First-principles data

We ran DFT-r2SCAN on the point defect Sc_{Y} in AlPt₃Si₄Y₂ (space group P4̄m2) (1 out of 8) and found that its a-axis length is 4.026 Å, its c is 10.52 Å, its doped-site bond distance d_avg, averaged over the 16 nearest neighbours is 3.183 Å and its ΔV_atom/V_atom is -0.728 %.
When cubic perovskite BaO₃Zr is calculated with DFT-HSE06, the a-axis length is 4.192 Å. As measured, it has a = 4.193 Å (cubic perovskite).